We ran r2SCAN meta-GGA on VNb2TaC4 (space group R-3m) and found that its length of lattice vector a is 3.121 angstrom and its lattice parameter c is 30.33 angstrom.
When the (11-20) facet of Mg2LaAu4Zn (space group R-3m) (thickness t = 9.0 Å) is calculated with HSE06 hybrid DFT, the work function is 3.77 eV.
When the (001) facet of AgCu (space group P2_1/m) (thickness t = 12.0 Å) is calculated with r2SCAN meta-GGA, the surface energy per unit area is 1.19 J/m^2.
When the (100) facet of ordered ZrIn0.5Al0.5 (space group I-4m2) (thickness t = 10.4 Å) is calculated with DFT (PBEsol), the mean density of states in a window of roughly ±0.2 eV centred on EF is 0.848 states/eV per atom.